When the (100) surface of K2S3 [Cmc21] (3.6 Å film) is calculated with PBEsol, the computed direct band gap is 1.961 eV.

When AuCu2 [I41/amd] is calculated with r2SCAN+rVV10+SOC, the density of electronic states g(E) within roughly 0.4 eV on either side of the Fermi level is 0.274 states/eV per atom.

When a thin (110)-oriented layer of ordered InP0.5Sb0.5 (≈9-Å-thick layer) is calculated with PBEsol+D3, the CBM depth below vacuum is 3.79 eV.

When Sb substituting for Si (site 3 of 3) in Nb2Si3C5 [P3m1] (8.33% Sb) is calculated with PBEsol, the density of electronic states g(E) within roughly 0.4 eV on either side of the Fermi level is 0.347 states/eV per atom.

When triclinic Al5GaP5As [P1] is calculated with DSH, the computed energy band gap is 2.39 eV.

We ran r2SCAN on the (100) face of orthorhombic Rb2NiAs2 [Cmcm] (6.8 Å thin film) and found that its valence band maximum below the vacuum level is 1.40 eV.

When Ni3Cu2Al [P-3m1] is calculated with PBEsol (remark: without LO-TO splitting), the ω_max(Γ) is 339 cm^-1.

When a neutral Se-on-W antisite (site 2 of 3) in TaW3S5Se3 [Cm] (24-atom cell) is calculated with r2SCAN+D3(BJ), the density of electronic states g(E) within roughly 0.4 eV on either side of the Fermi level is 0.161 states/eV per atom.

We ran r2SCAN on the (001) surface of NiSeS [P213] (14.2 Å film) and found that its computed energy band gap is 0.00 eV.

We ran r2SCAN+SOC on a neutral Zn-on-Ga antisite (site 2 of 3) in Ca2Zn3Ga4Al [P-4m2] (40-atom cell) and found that its density of electronic states g(E) within roughly 0.4 eV on either side of the Fermi level is 0.269 states/eV per atom.

We ran r2SCAN on triclinic Rb2InBiBr4Cl2 [P1] and found that its E_form is -1.47 eV per atom.

We ran LDA on a boron atom occupying a tellurium lattice site (BTe) in NaCl-type gallium telluride (3.7% B-doped) and found that its density of electronic states g(E) within roughly 0.4 eV on either side of the Fermi level is 0.375 states/eV per atom.

When the (10-10) surface of Ti2Ni3Cu3 [R32] (3.9 Å film) is calculated with LDA, the density of electronic states g(E) within roughly 0.2 eV on either side of the Fermi level is 0.776 states/eV per atom.

When Fe substituting for Rh (site 1 of 2) in NbRh [Pmma] (1 in 12) is calculated with r2SCAN+rVV10, the density of electronic states g(E) within roughly 0.4 eV on either side of the Fermi level is 0.877 states/eV per atom.

We ran LDA on a neutral S vacancy in WSSe [Pnma] (24-atom cell, from the pure elements) (remark: doubtful: it includes the strain energy of another functional's geometry) and found that its defect formation energy is 3.84 eV.

We ran PBEsol on a thin (001)-oriented layer of HfAg (≈13-Å-thick layer) and found that its unit cell dimension a is 3.397 Å, its average nearest-neighbour interatomic distance is 2.838 Å and its distance between the outermost atomic planes is 10.98 Å.

When a neutral yttrium vacancy (VY) in tetragonal Y2TiNbGe2 [P-4m2] (supercell of 24 atoms) is calculated with r2SCAN, the average outward displacement of the defect's nearest neighbors is -0.002 Å and the largest host-atom relaxation distance is 0.116 Å.

We ran r2SCAN on the (11-20) surface of Rh2Co5 [R-3m] (5.1 Å film) and found that its E_surf is 2.35 J/m2.

When a neutral sulfur vacancy (VS) (site 8 of 10) in trigonal Hf2Zr2NbS10 [P3m1] (45-atom host supercell, chemical potentials taken from the elemental phases) is calculated with rVV10, the defect formation energy is 3.60 eV.

When a neutral F vacancy (site 1 of 3) in KFeAgF6 [C2] (27-atom cell) is calculated with HSE06 (remark: doubtful: two programs disagree under PBEsol), the computed largest Eg near the Fermi energy is 1.958 eV.

When a neutral indium antisite on the gold site (InAu) (next to 1 Au, 1 In and 6 Sn) in hexagonal Au2InSn3 [P-6m2] (supercell of 36 atoms) is calculated with rMS-RPBEl, the density of electronic states g(E) within roughly 0.4 eV on either side of the Fermi level is 0.414 states/eV per atom.

When a neutral In vacancy in ScCo2In [P4/mmm] (32-atom cell) is calculated with r2SCAN+SOC, the density of electronic states g(E) within roughly 0.4 eV on either side of the Fermi level is 0.704 states/eV per atom.

We ran r2SCAN+SOC on the (110) face of cubic LiTaIrAl [F-43m] (19.4 Å thin film) (remark: doubtful: it includes the strain energy of another functional's geometry) and found that its E_surf is 2.47 J/m2.

We ran PBEsol on a neutral sulfur self-interstitial (S(i)) in hexagonal BeY3CrS7 [P6_3] (supercell of 24 atoms) (remark: not the ground state) and found that its computed energy of the lowest unoccupied state relative to the highest occupied state is 0.072 eV.